Computed values

crystal & space group & theory & remark & energy per atom referenced to the I$\bar{4}$2d structure [meV/atom] \\
\hline
CuInTe$_{2}$ & Pmn2$_{1}$, No. 31 & PBEsol+U & doubtful: it includes the strain energy of another functional's geometry & 49.33 \\